Calculated properties

HSE06 ΔSCF on r2SCAN geometries predicts that an In atom (with a share of the trapped electrons; neighbours O at 2.08, 2.20, 2.24 and 2.25 Å; nearest metal Zn at 2.71 Å; 2.08 Å from the defect) at an O vacancy (charge 0; the missing O was bonded to 3 In and 1 Zn; nearest metals Zn at 1.6 Å, In at 2.1 Å, In at 2.3 Å, In at 2.8 Å and In at 2.9 Å) in amorphous 5:1:6 indium-gallium-zinc oxide (remark: not checked against measurements; a learned potential made the glass) has a core-level In 3d binding-energy shift (relative to its element's mean in the defect-free film) of -0.62 eV. DFT-PBEsol predicts that the band of the twist of CH2 bonded to two C (mixed with the wag of CH2 bonded to two C; C-C stretch of CH2 bonded to two C; the higher in wavenumber of 2 such; 2 modes per cell) at the reacting site after the step Ru(chd)(CO)3 → Ru(chd)(CO)2* + CO (chd = 1,3-cyclohexadiene) on surface-hydroxylated α-Al₂O₃(0001) with bridge-bonded OH at an areal density of 15.3 nm⁻² (supercell cross-section 1.4 nm²) (remark: not checked against measurements; the product may have lower forms) has an infrared intensity (per cell, field normal to the surface) of 1.0 km/mol. optB88-vdW//rev-vdW-DF2 predicts that scission of SiH₃CH₃* into CH₃* and SiH₃* on Si-terminated MoSi₂ (112) in its tetragonal form, precovered with 12.1 O atoms per nm² (cell cross-section 1.24 nm^2) (remark: the same calculation in rev-vdW-DF2 missed its lab check on clean surfaces' barriers; the layer has a lower arrangement that the search missed; the surface itself rearranges; may include a further rebuilding of the surface; only an estimate, as no saddle converged) has an energy of the transition state relative to the gas-phase reactant of 0.71 eV. ωB97X-D3(BJ) gives the InCl₃·CH₃CH(CH₃)OH adduct preceding gas-phase protolysis to In(CH₃CH(CH₃)O)Cl₂ and HCl (spin singlet) a In-Cl distance (bond that the reaction breaks) of 2.32 Å, a In-Cl Mayer bond order (bond that the reaction breaks) of 0.96, a H-O distance (bond that the reaction breaks) of 0.97 Å, a H-O Mayer bond order (bond that the reaction breaks) of 0.94, a In-O distance (bond that the reaction forms) of 2.23 Å and a In-O Mayer bond order (bond that the reaction forms) of 0.33. DFT-r2SCAN gives wurtzite Zn0.67Mg0.33O with Se on 4.17% of the anion sites (stress-free, one quasi-random Zn32Mg16O46Se2 cell) (remark: not checked against measurements) an electromechanical coupling kt² of 12.2 %. DFT-r2SCAN predicts that an O atom (bonded to 1 In and 2 Ga; 3.79 Å from the defect) at an O vacancy (charge 0; the missing O was bonded to 1 In and 2 Ga; nearest metals In at 1.4 Å, Ga at 1.5 Å, Ga at 2.5 Å, In at 3.4 Å and Ga at 3.6 Å) in non-crystalline In-Ga oxide of metal composition In:Ga = 1:5 (remark: such values missed their lab check; a learned potential made the glass) has a quadrupole coupling C_Q of ¹⁷O of 4.95 MHz and a field-gradient asymmetry η of 0.55. r2SCAN+rVV10 predicts that the reaction O-H* + O-PO(OMe)2* → (O)2PO(OMe)* + MeOH (later ligand exchange; following O-H* + PO(OMe)3 → O-PO(OMe)2* + MeOH; the grafted P is bonded to one O of the surface) on amorphous SiO₂ with 4.1 × 10¹⁴ OH groups/cm² (slab area 1.45 nm² per cell) (remark: one patch of a glass that a learned potential made) has a zero-point correction to the activation barrier of -0.14 eV and a zero-point correction to the reaction energy (to the separated products) of -0.06 eV. DFT-HSE06 gives La on Zr's site next to interstitial H in ZrSiO4 [I41/amd] (charge +1, spin 1/2, about C1 symmetry) (remark: this charge is never the stable one) a net spin on all the H atoms of 0.00 electrons, a net spin on all the La atoms of 0.01 electrons, a net spin on all the O atoms of 1.03 electrons, a net spin on all the Si atoms of -0.01 electrons and a net spin on all the Zr atoms of -0.02 electrons. ωB97M-V/SMD//B3LYP-D4 predicts that cleavage of the Zr–O bond of ZrF₃–OSi(OH)₃, a molecular model of zirconium silicate, by HF together with H₃O⁺ in water (explicit solvation by 3 extra waters, 1 molar etchant in preassociated form, bond from metal to entering group formed first) (remark: this method missed its lab check; includes the metal's uptake of water; the metal may hold too few waters; forms with a further bridge, which can be much lower, were left out) has a Gibbs energy of the fourth transition state relative to the separated reactants (Zr-O breaks, 25 °C) of -58.0 kJ/mol and a Gibbs energy of the product complex relative to the separated reactants (25 °C) of -73.5 kJ/mol. G0W0@ωB97X-D3(BJ)//ωB97X-D3(BJ) predicts that gaseous MoMe5 (name: pentamethylmolybdenum) (remark: not checked against measurements) has a binding energy of occupied level 13 (counted from the highest, with levels of like energy grouped) of 22.0 eV. LC-ωPBE-D3(BJ)/SMD//B3LYP-D4 predicts that the cleavage of the Si-N bond in Si(NH₂)₂(OH)-N(SiH₃)₂ (Si3N4 cluster model) by aqueous HF in the presence of HCl (extra explicit H2O: 3, etchant: 1 mol/L, preassociated, mechanism: associative, path: alternative to lowest found) (remark: this method missed its lab check; ωB97M-V's Si-N barriers are far below those from measured etch rates) has a Gibbs energy barrier at 25 °C (largest rise from the reactants or any minimum reached first) of 54.5 kJ/mol. r2SCAN+rVV10 predicts that a Cl atom (bonded to Hf of the surface) of intact adsorbed SiMe2Cl2 on hydroxylated monoclinic HfO₂(1̄11) surface (2.3 terminal OH/nm², 2.3 bridging OH/nm²) (0.76 nm⁻² coverage) (remark: partly dissociated, with a bond stretched by over 18%; at best metastable, as a reacted form is lower) has a bond length Cl-Hf (to the surface) of 2.61 Å and a height above the adsorbate-free surface's top heavy atom of 0.8 Å. r2SCAN+rVV10 gives HfS2 [P-3m1] (1T polytype) a lattice constant a of 3.628 Å and a lattice constant c of 5.874 Å. r2SCAN+rVV10 gives the band of the W-F stretch of F bonded to W (the highest in wavenumber of 3 such; one mode per cell) at the reacting site before the step O-WF5* + H2O → O-WF4(OH)* + HF (earlier: WF6 binds at O-H and loses F as HF) on a-InGaZnO₄ surface at a coverage of 6.9 OH/nm² (supercell cross-section 1.2 nm²) (remark: such values missed their lab check in r2SCAN+rVV10; one small patch, and a learned potential made the glass) a harmonic wavenumber of 685 cm-1 and a harmonic wavenumber with D in place of H of 686 cm-1. r2SCAN+rVV10 gives cation-deficient wurtzite Al₀.₇₅Sc₀.₂₅N with 2.08% of cation sites vacant to compensate Hf on 6.25% of cation sites ((0001) thin film, in-plane biaxial strain +2%, one Al₃₂Sc₁₂Hf₃N₄₈ quasirandom supercell, homogeneous ferroelectric switching along the path through the planar h-BN-like configuration) (remark: not checked against measurements) a switching barrier of 99.1 meV per formula unit, an energy of the reversed state relative to the start, with the dopants left in place of 8.1 meV per formula unit and a spontaneous polarization (half the charge switched along c) of 86.8 μC/cm². optB88-vdW//rev-vdW-DF2 predicts that NH2NH adsorbed on Mo(110) precovered with 2.7 N(CH3)2 per nm² (1.12 nm² cell) (remark: the same calculation in rev-vdW-DF2 missed its lab check on clean surfaces) has a formation energy (against NH3(g) and H2(g)) of -0.19 eV and a change in adsorption energy from the clean surface (positive if weaker) of 0.21 eV.